Simulation summary

Within PBE0-D3(BJ) on r2SCAN+rVV10 geometries, the reaction Si-C + CH3OH → Si-OCH3 + H-C of one molecule with one Si-C bond in amorphous Si-O-C network in which 9% of the atoms are C and none are H (model stoichiometry Si$_{42}$C$_{10}$O$_{64}$) (at one 1.94 Å bond picked for a low transition state, with the attacked Si bonded to 3 O and 1 C, and the leaving C to 4 Si at angles of 106°, 110° and 114° to the bond) (remark: not checked against measurements; the glass is a bond-switching model) is found to have an energy of the molecule beside the bond before it reacts (relative to the free gas and the empty glass) of -0.65 eV.
Within PBE0-D3(BJ) on r2SCAN+rVV10 geometries, the reaction Si-N + H2 → Si-H + H-N of one molecule with one Si-N bond in glassy Hf$_2$Si$_2$O$_5$N$_2$ (at one 1.69 Å bond picked as typical, with the attacked Si bonded to 2 O and 2 N, and the leaving N to 3 Si at angles of 120° and 151° to the bond) (remark: not checked against measurements; a learned potential made the glass; the search is unsure in glasses with a metal) is found to have an energy of the molecule beside the bond before it reacts (relative to the free gas and the empty glass) of -0.31 eV.
The reaction Se-Se + HCl → Se-Cl + H-Se of one molecule with one Se-Se bond in glassy As$_2$Se$_3$ (at one 2.33 Å bond picked as typical, with the attacked Se bonded to 1 Se and 1 As, and the leaving Se to 1 Se and 1 As at an angle of 108° to the bond) was studied in r2SCAN+rVV10 (remark: not checked against measurements; a learned potential made the glass), where its energy of the molecule beside the bond before it reacts (relative to the free gas and the empty glass) equals -0.30 eV.
The reaction Si-H + HBr → Si-Br + H2 of one molecule with one Si-H bond in silicon-rich amorphous SiN:H containing 13 at.% hydrogen (modeled as Si$_{52}$N$_{56}$H$_{16}$) (at one 1.5 Å bond picked for a low transition state and for a low product, with the attacked Si bonded to 1 H, 2 N and 1 Si, and the leaving H to 1 Si) was studied in r2SCAN+rVV10 (remark: not checked against measurements; the glass is a bond-switching model), where its energy of the molecule beside the bond before it reacts (relative to the free gas and the empty glass) equals -0.32 eV.
Within rev-vdW-DF2 on r2SCAN+rVV10 geometries, the reaction Si-Si + H2S → Si-SH + H-Si of one molecule with one Si-Si bond in a-Si:H with 10 at.% H (H$_{12}$Si$_{108}$ model) (at one 2.45 Å bond picked for a low product, with the attacked Si bonded to 1 H and 3 Si, and the leaving Si to 4 Si at angles of 109°, 119° and 122° to the bond) (remark: not checked against measurements; a learned potential made the glass; some cells of the glass have a lower form) is found to have an energy of the molecule beside the bond before it reacts (relative to the free gas and the empty glass) of -0.51 eV.
The reaction Si-N + H2 → Si-H + H-N of one molecule with one Si-N bond in hydrogenated a-SiCN containing 21 atom % H (Si$_{46}$N$_{32}$C$_{26}$H$_{28}$ supercell) (at one 1.81 Å bond picked as typical, with the attacked Si bonded to 3 N and 1 C, and the leaving N to 3 Si at angles of 113° and 121° to the bond) was studied in PBE0-D3(BJ) on r2SCAN+rVV10 geometries (remark: not checked against measurements; the glass is a bond-switching model; other bonds change too; this glass's gap and easiest reactions may be those of defects), where its energy of the molecule beside the bond before it reacts (relative to the free gas and the empty glass) equals 0.46 eV.
The reaction Si-Si + HBr → Si-Br + H-Si of one molecule with one Si-Si bond in amorphous SiC:H with a hydrogen content of 42 at.% (simulation cell Si$_{40}$C$_{44}$H$_{60}$) (at one 2.31 Å bond picked as typical, with the attacked Si bonded to 1 H, 2 C and 1 Si, and the leaving Si to 2 C and 2 Si at angles of 103°, 113° and 114° to the bond) was studied in r2SCAN+rVV10 (remark: not checked against measurements; the glass is a bond-switching model), where its energy of the molecule beside the bond before it reacts (relative to the free gas and the empty glass) equals 0.38 eV.
The reaction Se-Se + HCl → Se-Cl + H-Se of one molecule with one Se-Se bond in glassy GeSe$_2$ (at one 2.4 Å bond picked for a low transition state, with the attacked Se bonded to 1 Ge and 1 Se, and the leaving Se to 1 Ge and 1 Se at an angle of 94° to the bond) was studied in PBE0-D3(BJ) on r2SCAN+rVV10 geometries (remark: not checked against measurements; a learned potential made the glass), where its energy of the molecule beside the bond before it reacts (relative to the free gas and the empty glass) equals 0.07 eV.
The reaction P-O + H2S → P-SH + H-O of one molecule with one P-O bond in Si$_{28}$B$_6$P$_4$O$_{75}$ model of BPSG with three B and two P for every 14 Si (at one 1.58 Å bond picked for a low transition state, with the attacked P bonded to 4 O, and the leaving O to 1 P and 1 Si at an angle of 131° to the bond) was studied in r2SCAN on r2SCAN+rVV10 geometries (remark: not checked against measurements; the glass is a bond-switching model), where its energy of the molecule beside the bond before it reacts (relative to the free gas and the empty glass) equals -0.19 eV.
Within rev-vdW-DF2 on r2SCAN+rVV10 geometries, the reaction C-C + HBr → C-Br + H-C of one molecule with one C-C bond in hydrogenated amorphous carbon (a-C:H, 36 at.% H, C$_{96}$H$_{54}$ cell) (at one 1.58 Å bond picked as typical, with the attacked C bonded to 2 H and 2 C, and the leaving C to 1 H and 3 C at angles of 101°, 106° and 113° to the bond) (remark: not checked against measurements; the glass is a bond-switching model) is found to have an energy of the molecule beside the bond before it reacts (relative to the free gas and the empty glass) of 0.82 eV.
Within PBE0-D3(BJ) on r2SCAN+rVV10 geometries, the reaction Si-O + H2S → Si-SH + H-O of one molecule with one Si-O bond in amorphous SiO$_2$ containing one OH for every six silicon atoms (simulated as Si$_{36}$O$_{75}$H$_6$) (at one 1.63 Å bond picked for a low transition state, with the attacked Si bonded to 4 O, and the leaving O to 2 Si at an angle of 136° to the bond) (remark: not checked against measurements; the glass is a bond-switching model) is found to have an energy of the molecule beside the bond before it reacts (relative to the free gas and the empty glass) of -0.43 eV.
Within rev-vdW-DF2 on r2SCAN+rVV10 geometries, the reaction Sn-O + NH3 → Sn-NH2 + H-O of one molecule with one Sn-O bond in amorphous ZnSnO3 (at one 2.06 Å bond picked as typical, with the attacked Sn bonded to 6 O, and the leaving O to 2 Zn and 2 Sn at angles of 91°, 98° and 104° to the bond) (remark: not checked against measurements; a learned potential made the glass; other bonds change too; the search is unsure in glasses with a metal; includes a lasting rearrangement of the glass) is found to have an energy of the molecule beside the bond before it reacts (relative to the free gas and the empty glass) of 1.75 eV.
The reaction Zn-O + H2 → Zn-H + H-O of one molecule with one Zn-O bond in glassy InGaZnO$_4$ (at one 2.05 Å bond picked for a low transition state, with the attacked Zn bonded to 4 O, and the leaving O to 2 Ga and 2 Zn at angles of 99°, 113° and 126° to the bond) was studied in PBE0-D3(BJ) on r2SCAN+rVV10 geometries (remark: not checked against measurements; a learned potential made the glass; the search is unsure in glasses with a metal), where its energy of the molecule beside the bond before it reacts (relative to the free gas and the empty glass) equals -0.12 eV.
Within PBE0-D3(BJ) on r2SCAN+rVV10 geometries, the reaction P-O + CH3OH → P-OCH3 + H-O of one molecule with one P-O bond in phosphosilicate glass with one P to eight Si (modelled as Si32P4O74) (at one 1.56 Å bond picked as typical, with the attacked P bonded to 4 O, and the leaving O to 1 P and 1 Si at an angle of 124° to the bond) (remark: not checked against measurements; the glass is a bond-switching model) is found to have an energy of the molecule beside the bond before it reacts (relative to the free gas and the empty glass) of 0.11 eV.
The reaction Si-CH3 + CH3OH → Si-OCH3 + CH4 of one molecule with one Si-CH3 bond in methyl-terminated OSG (SiCOH) with Me/Si = 1.0 (Si$_{22}$C$_{22}$O$_{33}$H$_{66}$ cell) (at one 1.84 Å bond picked as typical, with the attacked Si bonded to 3 O and 1 C, and the leaving C to 3 H and 1 Si at angles of 110°, 111° and 112° to the bond) was studied in r2SCAN+rVV10 (remark: not checked against measurements; the glass is a bond-switching model), where its energy of the molecule beside the bond before it reacts (relative to the free gas and the empty glass) equals -0.08 eV.
The reaction Ge-Se + H2O → Ge-OH + H-Se of one molecule with one Ge-Se bond in amorphous GeSe (at one 2.37 Å bond picked as typical, with the attacked Ge bonded to 2 Se and 2 Ge, and the leaving Se to 2 Ge at an angle of 107° to the bond) was studied in PBE0-D3(BJ) on r2SCAN+rVV10 geometries (remark: not checked against measurements; a learned potential made the glass; other bonds change too), where its energy of the molecule beside the bond before it reacts (relative to the free gas and the empty glass) equals 0.56 eV.